[detailed balance with unit sticking on rev-vdW-DF2] surface-bound CoI2 on silicon-terminated CoSi2(111) (remark: this method missed its lab check on binding energies): desorption rate constant at 200 °C, log10(k/s⁻¹) = -24.3, desorption rate constant at 300 °C, log10(k/s⁻¹) = -17.0, desorption rate constant at 400 °C, log10(k/s⁻¹) = -11.9
[rev-vdW-DF2//r2SCAN+rVV10] non-crystalline HfOF2, reaction Hf(CH3)* + F* + CH4(g) → Hf(CH3)2* + HF(g) at a top Hf atom (originally bonded to 6 F), 1.39 nm² cell (remark: not checked against measurements; one site of one small amorphous model): ΔE of ligand uptake = 2.67 eV